DFT results

Compound & System & Functional & Remark & Thermochemical threshold energy at 0 K [eV] \\
\hline
gas-phase dissociative electron attachment e⁻ + Si(vinyl)4 → Si(vinyl)3⁻ + C2H3 & - & CCSD(T)//ωB97X-D3(BJ) & not checked against measurements & 2.77 \\
gas-phase dissociative ionization e⁻ + EtNH2 → CH2NH2⁺ + CH3 + 2 e⁻ & parent molecule: ethylamine & CCSD(T)//ωB97X-D3(BJ) & - & 9.70 \\
the gas-phase dissociative electron attachment e⁻ + TaF5(py) → TaF4(py)⁻ + F & py: pyridine & PBE0-D3(BJ)//ωB97X-D3(BJ) & not checked against measurements; a ground state's spin is unsure & 4.98 \\
the gas-phase dissociative electron attachment e⁻ + InMe2(OAc) → InMe(OAc) + CH3⁻ & - & ωB97M-V//ωB97X-D3(BJ) & not checked against measurements & 2.76 \\